Simulation summary

reaction Hf(CH3O)(MeCp)2* → Hf(MeCp)2* + CH3O* on Hf/N-terminated HfN(100) by harmonic transition-state theory on r2SCAN+rVV10//rev-vdW-DF2 (remark: the same calculation in rev-vdW-DF2 missed its lab check on barriers) → log10 of the forward rate constant in s⁻¹ at 200 °C 2.2, log10 of the forward rate constant in s⁻¹ at 300 °C 4.1, log10 of the forward rate constant in s⁻¹ at 400 °C 5.5, lg(k_rev/s⁻¹) at 300 °C, site-normalised, unit coverages 4.4
reaction Rh(acac)(cod)* + O* → Rh(cyclo[CCH2CH2CHCHCH2CH2CH])(acac)* + OH* on Rh(100), acac: acetylacetonate, cod: 1,5-cyclooctadiene by harmonic transition-state theory on rev-vdW-DF2 (remark: this method missed its lab check on barriers) → log10 of the forward reaction rate per site in s⁻¹ at unit coverages and 200 °C 8.5, log10 of the forward reaction rate per site in s⁻¹ at unit coverages and 300 °C 9.2, log10 of the forward reaction rate per site in s⁻¹ at unit coverages and 400 °C 9.6, lg(k_rev/s⁻¹) at 300 °C, site-normalised, unit coverages 3.4
reaction H2O* + O* → 2 OH* on Si-terminated NbSi2(10-12) precovered with 13.7 O per nm², cell cross-section 1.53 nm^2 by harmonic transition-state theory on RPBE//rev-vdW-DF2 (remark: the surface itself rearranges; the layer rearranges into a lower form than its reference; the layer rearranges into a higher form than its reference, and a lower one may exist; the layer has a lower arrangement that the search missed; may include a further rebuilding of the surface; the barrier may be too low, as DFT didn't follow the whole path) → log10 of the forward reaction rate per site in s⁻¹ at unit coverages and 200 °C 13.0, log10 of the forward reaction rate per site in s⁻¹ at unit coverages and 300 °C 13.0, log10 of the forward reaction rate per site in s⁻¹ at unit coverages and 400 °C 12.9
reaction hfac* → CF2C(O)CHC(CF3)O* + F* on Al/Cu-terminated θ-CuAl2(101), hfac: hexafluoroacetylacetonate by harmonic transition-state theory on optB88-vdW//rev-vdW-DF2 (remark: the same calculation in rev-vdW-DF2 missed its lab check on barriers; the surface itself rearranges) → log10 of the forward rate constant in s⁻¹ at 200 °C 11.2, log10 of the forward rate constant in s⁻¹ at 300 °C 11.5, log10 of the forward rate constant in s⁻¹ at 400 °C 11.8, lg(k_rev/s⁻¹) at 300 °C, site-normalised, unit coverages -1.8
surface reaction Al(CH₃)₂Cl* → Al(CH₃)₂* + Cl* on RhAl (110), Al/Rh-terminated, carrying 5.9 Cl per nm² beforehand, cell cross-section 1.01 nm^2 by harmonic transition-state theory on RPBE//rev-vdW-DF2 (remark: the layer rearranges into a higher form than its reference, and a lower one may exist; an adsorbed state may be short-lived; only an estimate, as no saddle converged; may be too fast, as any rise to the separated fragments isn't counted; the reactant is unbound in this method, so this means little) → log10 of the forward rate constant in s⁻¹ at 200 °C 6.7, log10 of the forward rate constant in s⁻¹ at 300 °C 7.9, log10 of the forward rate constant in s⁻¹ at 400 °C 8.7
the reaction H2* → 2 H* on Al/Ir-terminated IrAl(110) precovered with 4.9 I per nm², 1.02 nm² cell by harmonic transition-state theory on RPBE//rev-vdW-DF2 (remark: it may split as it lands) → log10 of the forward rate constant in s⁻¹ at 200 °C -2.6, log10 of the forward rate constant in s⁻¹ at 300 °C -0.4, log10 of the forward rate constant in s⁻¹ at 400 °C 1.2
bond scission of adsorbed CH₃C(O)₂CHC(CH₃)O that gives CH₃C(O)₂CHC(CH₂)O* and H* on iridium (100) by harmonic transition-state theory on r2SCAN+rVV10//rev-vdW-DF2 (remark: the same calculation in rev-vdW-DF2 missed its lab check on barriers) → log10 of the forward rate constant in s⁻¹ at 200 °C 10.9, log10 of the forward rate constant in s⁻¹ at 300 °C 11.3, log10 of the forward rate constant in s⁻¹ at 400 °C 11.6, lg(k_rev/s⁻¹) at 300 °C, site-normalised, unit coverages 2.9
the reaction SiClI* → SiI* + Cl* on Mo/Si-terminated tetragonal MoSi2(110) by harmonic transition-state theory on optB88-vdW//rev-vdW-DF2 (remark: the same calculation in rev-vdW-DF2 missed its lab check on barriers) → log10 of the forward rate constant in s⁻¹ at 200 °C 8.1, log10 of the forward rate constant in s⁻¹ at 300 °C 8.9, log10 of the forward rate constant in s⁻¹ at 400 °C 9.4, lg(k_rev/s⁻¹) at 300 °C, site-normalised, unit coverages 7.3
dissociation of adsorbed CH₃CH(CH₃)OH into adsorbed CH₃C(CH₃)OH and H on CO-precovered Mo(110) (10.7 CO per nm²), cell cross-section 1.12 nm^2 by harmonic transition-state theory on r2SCAN+rVV10//rev-vdW-DF2 (remark: the same calculation in rev-vdW-DF2 missed its lab check on clean surfaces' barriers; the barrier may be too high, as the path starts above the reactants' lowest state; the layer rearranges into a higher form than its reference, and a lower one may exist; the barrier may be too low, as DFT didn't follow the whole path; may be too fast, as any rise to the separated fragments isn't counted) → log10 of the forward rate constant in s⁻¹ at 200 °C -0.8, log10 of the forward rate constant in s⁻¹ at 300 °C 1.2, log10 of the forward rate constant in s⁻¹ at 400 °C 2.6, log10 γ (reaction probability per gas-phase collision with the surface, no blocking by the layer, 300 °C) -12.6
reaction Ti(Cp)* + H* → Ti* + CpH* on Si/Ti-terminated Ti5Si3(0001) by harmonic transition-state theory on RPBE//rev-vdW-DF2 (remark: the program warned about an electronic state; the path's real top is probably higher; only an estimate, as no saddle converged) → log10 of the forward reaction rate per site in s⁻¹ at unit coverages and 200 °C -25.3, log10 of the forward reaction rate per site in s⁻¹ at unit coverages and 300 °C -18.8, log10 of the forward reaction rate per site in s⁻¹ at unit coverages and 400 °C -14.3, lg(k_rev/s⁻¹) at 300 °C, site-normalised, unit coverages 4.0
H atom transfer from adsorbed CH₃C(CH₂)CH₃ to the Al-terminated Ni₂Al₃(10-11) surface, leaving CH₃C(CH₂)CH₂* by harmonic transition-state theory on RPBE//rev-vdW-DF2 → log10 of the forward rate constant in s⁻¹ at 200 °C 1.1, log10 of the forward rate constant in s⁻¹ at 300 °C 3.3, log10 of the forward rate constant in s⁻¹ at 400 °C 4.7, lg(k_rev/s⁻¹) at 300 °C, site-normalised, unit coverages 1.9, log10 of the probability of reaction per surface impingement from the gas at 300 °C -8.9
the reaction Al(CH3CH(CH2)CH3)2(Cp)* → Al(CH3CH(CH2)CH3)2* + (Cp)* on Al/Co-terminated CoAl(110) by harmonic transition-state theory on rev-vdW-DF2 (remark: this method missed its lab check on barriers; an adsorbate's ring lies on the surface, and has nearly left its metal; the barrier may be too low, as DFT didn't follow the whole path) → log10 of the forward rate constant in s⁻¹ at 200 °C 6.9, log10 of the forward rate constant in s⁻¹ at 300 °C 8.1, log10 of the forward rate constant in s⁻¹ at 400 °C 9.0
the reaction Zr(N(CH3)2)2(Cp)* → Zr(N(CH3)2)(Cp)* + N(CH3)2* on Al-terminated D023-ZrAl3(110) by harmonic transition-state theory on optB88-vdW//rev-vdW-DF2 (remark: the same calculation in rev-vdW-DF2 missed its lab check on barriers) → log10 of the forward rate constant in s⁻¹ at 200 °C 5.7, log10 of the forward rate constant in s⁻¹ at 300 °C 7.2, log10 of the forward rate constant in s⁻¹ at 400 °C 8.2, lg(k_rev/s⁻¹) at 300 °C, site-normalised, unit coverages -0.4
reaction SiH3N(CH3)2* → SiH2N(CH3)2* + H* on Si-terminated PtSi(011) (axes b < a < c) precovered with 3.8 PF3 per nm², cell cross-section 1.58 nm^2 by harmonic transition-state theory on RPBE//rev-vdW-DF2 (remark: the layer rearranges into a lower form than its reference; counts from the reactant's rearranged layer; may be too fast, as any rise to the separated fragments isn't counted; the reactant is unbound in this method, so this means little) → log10 of the forward rate constant in s⁻¹ at 200 °C 3.1, log10 of the forward rate constant in s⁻¹ at 300 °C 4.7, log10 of the forward rate constant in s⁻¹ at 400 °C 5.8
the reaction Sc(Me-amd)Cp2* → ScCp2* + Me-amd* on Al/Sc-terminated Al3Sc(111) precovered with 2.5 CH3CH(CH2)CH3 per nm², 2.03 nm² cell, Me-amd: N,N'-dimethylacetamidinate by harmonic transition-state theory on optB88-vdW//rev-vdW-DF2 (remark: the same calculation in rev-vdW-DF2 missed its lab check on clean surfaces' barriers; the barrier may be far too high, as the path may not begin at the reactant's lowest pose; may be too fast, as any rise to the separated fragments isn't counted) → log10 of the forward rate constant in s⁻¹ at 200 °C -15.2, log10 of the forward rate constant in s⁻¹ at 300 °C -10.8, log10 of the forward rate constant in s⁻¹ at 400 °C -7.7, log10 γ (reaction probability per gas-phase collision with the surface, no blocking by the layer, 300 °C) -16.3
reaction Ru(cymene)(chd)* → Ru(cyclo[C(C(CH3)2)CHCHC(CH3)CHCH])(chd)* + H* on Ru(0001) precovered with 7.5 O per nm², 1.59 nm² cell, chd: 1,3-cyclohexadiene, cymene: p-cymene by harmonic transition-state theory on RPBE//rev-vdW-DF2 (remark: includes a transfer of charge that depends on the cell, and is probably overstated; may be too fast, as any rise to the separated fragments isn't counted) → log10 of the forward rate constant in s⁻¹ at 200 °C 0.3, log10 of the forward rate constant in s⁻¹ at 300 °C 2.5, log10 of the forward rate constant in s⁻¹ at 400 °C 4.0